- YAu₃ (101) surface [I4/mmm, No. 139]: DFT-r2SCAN surface energy 0.99 J/m²
- BiAsO₃ [P2₁/c, No. 14]: DFT-HSE06 calculated band gap 3.94 eV
- Nb₁₀O₂₃ (001) surface [C2/m, No. 12]: DFT-r2SCAN surface energy 0.57 J/m²
- Cs₂HfO₃ (110) surface [Cmcm, No. 63]: r2SCAN+rVV10 ionization potential 3.32 eV
- Ag₂₃Hg(CO₄)(AsO₄)₇ [P1, No. 1]: DFT-r2SCAN volume 14.2 Å³ per atom
- Ba2GdO3I [P4/nmm]: r2SCAN+rVV10 largest atomic moment 6.79 μB, magnetisation 0.00 T, lead of parallel spins over the best other order -1 meV per magnetic atom
- Pt₄In [P4/m, No. 83]: r2SCAN, with faces that a learned potential relaxed and DFT didn't formation energy of a 5 nm particle, from slabs that a learned potential relaxed and DFT didn't -0.067 eV per atom
- KCo₃Al₆Si₂ [P4mm, No. 99]: DFT-r2SCAN formation energy -0.24 eV per atom